First-principles data

With HISS+SOC, we obtain for HgK<sub>2</sub>SeTe(100) (P2<sub>1</sub>/m) (15.9 Å film) an EA of 2.41 eV. Calculations on Ni substituting for Rh in CsCl-type RhIn (Pm-3m) (6.25% Ni) with mTASK yield a DOS near E<sub>F</sub> (about ±0.4 eV) of 0.471 states/eV per atom.